DFT results

Compound & Method & Remark & Density ρ [g/cm3] & E-modulus [GPa] & avg. CN of cations & Average distance between bonded atoms [Å] & Energy of formation from the elements [eV per atom] \\
\hline
amorphous Hf$_{0.62}$La$_{0.38}$O$_{1.272}$N$_{0.359}$ & r2SCAN+rVV10 & a learned potential made the glass & 8.307 & 113 & 6.28 & 2.281 & -3.26 \\
amorphous (BaO)$_{0.25}$(PbO)$_{0.25}$(TeO$_{2}$)$_{0.5}$ & r2SCAN+rVV10 & a learned potential made the glass & 6.031 & 31.8 & 4.86 & 2.396 & -1.66 \\